First-principles data

[DFT-r2SCAN] La3YBi4 in Cmmm: atomic volume = 35.6 Å3/atom
[vdW-DF] MgAg2SnSe4 in I-42m (remark: doubtful: it includes the strain energy of another functional's geometry): enthalpy of formation = -0.45 eV atom⁻¹
[DFT-PBEsol] B19 TiPt in Pmma: frequency of the lowest Γ-point optical mode (negative values denote imaginary frequencies) = 72.01 cm^-1
[DFT-r2SCAN] InGa2AlP4 in Pmm2: theoretical density = 3.892 g cm⁻³, average nearest-neighbor distance = 2.386 Å, unit-cell edge length a = 3.931 Å, b = 7.871 Å, c lattice constant = 5.586 Å, P–neighbour distance averaged over the 4 closest atoms = 2.414 Å